Calculated properties

compound & case & theory & remark & desorption energy of the gas-phase product [eV] \\
\hline
amorphous SiO2 functionalized with Si-CH3 at 4.1 groups per nm² & etch step (*O)3Si(CH3) + HF(g) + H2O(g) → (*O)2SiF(CH3) + *OH + H2O(g) (HF breaking the Si-O back bond, with H2O as the proton's relay), at the Si atom initially coordinated to three O at 1.62, 1.64 and 1.67 Å and one C at 1.85 Å, breaking the 1.62 Å bond, 1.45 nm² supercell & HSE06-D3(BJ)//r²SCAN+rVV10 & not checked against measurements; a better way to the gas may need less; may include the release of crowding strain; one patch of a glass that a learned potential made; one site of one small amorphous model & 0.51 \\